DFT results

Li2Te(111)/GaS(0001) heterojunction by r²SCAN+rVV10 with HSE06 band edges -> ΔEv (Li2Te relative to GaS) 1.33 eV, ΔEc (Li2Te relative to GaS) 1.98 eV
KZnF3(110)/TaBO4(100) heterojunction by r²SCAN+rVV10 with HSE06 band edges -> ΔEv (KZnF3 relative to TaBO4) -0.602 eV, ΔEc (KZnF3 relative to TaBO4) 0.483 eV
Bi2SiO5(100)/Bi2GeO5(100) heterojunction, coincidence cell 2 by r²SCAN+rVV10 with HSE06 band edges -> ΔEv (Bi2SiO5 relative to Bi2GeO5) 0.0699 eV, ΔEc (Bi2SiO5 relative to Bi2GeO5) 0.276 eV
PbF2(110)/InGaO3(11-20) heterojunction by r²SCAN+rVV10 with HSE06 band edges -> ΔEv (PbF2 relative to InGaO3) -0.163 eV, ΔEc (PbF2 relative to InGaO3) 1.97 eV
KMgF3(100)/AlP(100) heterojunction by r²SCAN+rVV10 with HSE06 band edges -> ΔEv (KMgF3 relative to AlP) -4.69 eV, ΔEc (KMgF3 relative to AlP) 2.84 eV
CdF2(110)/CuBSe2(103) heterojunction, coincidence cell 3 by r²SCAN+rVV10 with HSE06 band edges -> ΔEv (CdF2 relative to CuBSe2) -3.92 eV, ΔEc (CdF2 relative to CuBSe2) -1.04 eV
I41/amd ScVO4(100) on I41/amd HfSiO4(100) by r²SCAN+rVV10 with HSE06 band edges -> ΔEv (ScVO4 relative to HfSiO4) 0.0983 eV, ΔEc (ScVO4 relative to HfSiO4) -3.05 eV
BeO(10-10)/Sr4As2O(110) heterojunction by r²SCAN+rVV10 with HSE06 band edges -> ΔEv (BeO relative to Sr4As2O) -4.59 eV, ΔEc (BeO relative to Sr4As2O) 3.26 eV
CsCl(110)/Ca3SnO(110) heterojunction by r²SCAN+rVV10 with HSE06 band edges -> ΔEv (CsCl relative to Ca3SnO) -5.87 eV, ΔEc (CsCl relative to Ca3SnO) 0.475 eV
BiSe2(100)/Ca3WO6(10-1) heterojunction by r²SCAN+rVV10 with HSE06 band edges -> ΔEv (BiSe2 relative to Ca3WO6) 2.38 eV, ΔEc (BiSe2 relative to Ca3WO6) -1.29 eV
PtF4(100)/Ba3MgNb2O9(0001) heterojunction by r²SCAN+rVV10 with HSE06 band edges -> ΔEv (PtF4 relative to Ba3MgNb2O9) -1.12 eV, ΔEc (PtF4 relative to Ba3MgNb2O9) -2.07 eV
CdBr2(0001) [4H polytype]/RbHoSe2(0001) heterojunction by r²SCAN+rVV10 with HSE06 band edges (remark: 4f levels left out) -> ΔEv (CdBr2 relative to RbHoSe2) -3.50 eV, ΔEc (CdBr2 relative to RbHoSe2) -2.17 eV
KBr(100)/Ca2SnO4(101) heterojunction, coincidence cell 2 by r²SCAN+rVV10 with HSE06 band edges -> ΔEv (KBr relative to Ca2SnO4) -0.428 eV, ΔEc (KBr relative to Ca2SnO4) 0.613 eV
CrGeTe3(0001)/Ge4As2Te7(0001) heterojunction by r²SCAN+rVV10 with HSE06 band edges -> ΔEv (CrGeTe3 relative to Ge4As2Te7) -0.487 eV
Pm-3m SrTiO3(110) on C2/m Al2O3(100) by r²SCAN+rVV10 with HSE06 band edges -> ΔEv (SrTiO3 relative to Al2O3) -0.395 eV, ΔEc (SrTiO3 relative to Al2O3) -3.70 eV
BiF3(100)/InP(111)B heterojunction by r²SCAN+rVV10 with HSE06 band edges -> ΔEv (BiF3 relative to InP) -3.85 eV